compound & symmetry & method & result \\
\hline
Ba$_2$NdSbO$_6$ & Fm$\bar{3}$m & DFT (r2SCAN) & mean Bader basin volume (Ba) 23.9 Å³; mean Bader basin volume (Nd) 15.5 Å³; mean Bader basin volume (Sb) 8.7 Å³; mean Bader basin volume (O) 14.5 Å³ \\
Y$_5$CoAg$_2$ & Pbam & DFT (r2SCAN) & mean Bader basin volume (Y) 19.8 Å³; mean Bader basin volume (Co) 32.7 Å³; mean Bader basin volume (Ag) 38.0 Å³ \\